IrPSe (space group P21/c), no spin by DFT (r2SCAN) → formation energy -0.58 eV per atom
ordered BaSnTe0.5Se1.5 (space group Pc) by HSE06+D3 → formation energy -1.39 eV per atom
Cs2AgBiBr6 (space group Fm-3m) by rev-vdW-DF2 → formation energy -1.16 eV per atom
MnCl2 (space group P2/m) by r2SCAN+U → formation energy -1.62 eV per atom [experiment: MnCl2 (scacchite, R-3m): formation enthalpy = -481.3 kJ/mol (298.15 K)]